Simulation summary

## intact O2 molecule in the interstitial space of amorphous In–Ga–Zn oxide (In/Ga/Zn = 1/4/1), charge -2, as a peroxide ion, with O bonded to Ga at 1.90 Å, and O bonded to Ga at 2.01 Å, Ga at 2.04 Å, In at 2.22 Å
r2SCAN results
remark: a learned potential made the glass
O-O bond length: 1.492 Å
highest harmonic wavenumber of the defect's atoms, with the host held: 824 cm-1
mean Bader charge of that O: -0.71 e

## O_i in a-In-Zn-O (In:Zn = 5:1), charge 0, as a peroxide ion, with O bonded to Zn at 2.02 Å, Zn at 2.04 Å, In at 2.26 Å, and O bonded to In at 2.14 Å, In at 2.15 Å
r2SCAN results
remark: a learned potential made the glass
O-O bond length: 1.474 Å
highest harmonic wavenumber of the defect's atoms, with the host held: 898 cm-1
mean Bader charge of that O: -0.70 e

## O interstitial in amorphous In-Ga-Zn-O (In:Ga:Zn = 3:1:1), charge 0, as a peroxide ion, with O bonded to Zn at 1.99 Å, In at 2.18 Å, and O bonded to In at 2.15 Å, In at 2.24 Å, In at 2.64 Å
r2SCAN results
remark: a learned potential made the glass
O-O bond length: 1.467 Å
highest harmonic wavenumber of the defect's atoms, with the host held: 894 cm-1
mean Bader charge of that O: -0.70 e